First-principles data

## a single Mg adatom on Si(111), with one H on each top Si atom
r2SCAN+rVV10 results
remark: this method missed its lab check on metal adatoms
adsorption energy referenced to the isolated gas-phase atom (negative if bound): -0.107 eV